First-principles data

Crystal; Symmetry; Method; Result; measured
Al2GeTe; No. 122; r2SCAN and r2SCAN+rVV10; "ε_∞ 10.0; lattice contribution to the permittivity ε_latt 2.29; refractive index 3.17; refractive index anisotropy (Δn) 0.029; normal-incidence reflectivity from ε_∞ 0.271; optical polarizability 19.0 Å³ per formula unit"; -
CoZr6Cl15; Im-3m; hybrid DFT (HSE06); "ε_∞ 4.43; refractive index 2.10; refractive index anisotropy (Δn) 0.000; normal-incidence reflectivity from ε_∞ 0.127; optical polarizability 68.9 Å³ per formula unit"; -
ZnDyCsTe3; No. 63; hybrid DFT (HSE06); "ε_∞ 5.93; refractive index 2.44; refractive index anisotropy (Δn) 0.388; normal-incidence reflectivity from ε_∞ 0.175; optical polarizability 31.5 Å³ per formula unit"; -
Ba2TeSe5; No. 8; r2SCAN and r2SCAN+rVV10; "ε_∞ 13.0; lattice contribution to the permittivity ε_latt 6.10; refractive index 3.60; refractive index anisotropy (Δn) 2.028; normal-incidence reflectivity from ε_∞ 0.319; optical polarizability 47.0 Å³ per formula unit"; -
Sr2CuSe2O6Cl2; No. 14; hybrid DFT (HSE06); "ε_∞ 3.34; refractive index 1.83; refractive index anisotropy (Δn) 0.115; normal-incidence reflectivity from ε_∞ 0.086; optical polarizability 22.2 Å³ per formula unit"; -
Pb4O2(SO4)(OH)2; P-1; hybrid DFT (HSE06); "ε_∞ 3.89; refractive index 1.97; refractive index anisotropy (Δn) 0.122; normal-incidence reflectivity from ε_∞ 0.107; optical polarizability 26.6 Å³ per formula unit"; refractive index = 2.1 (powder)
Mg2AlTaN4; Pmn21; hybrid DFT (HSE06); "ε_∞ 4.62; refractive index 2.15; refractive index anisotropy (Δn) 0.126; normal-incidence reflectivity from ε_∞ 0.133; optical polarizability 12.9 Å³ per formula unit"; -
PtSrO3; No. 63; DFT (r2SCAN); "ε_∞ 6.58; lattice contribution to the permittivity ε_latt 5.31; refractive index 2.57; refractive index anisotropy (Δn) 0.578; normal-incidence reflectivity from ε_∞ 0.193; optical polarizability 9.67 Å³ per formula unit"; -